Q: What does HSE06 give for C1 Ge1 Si4 Sn2 in Cm?
A: The volume is 20.7 Å³/atom.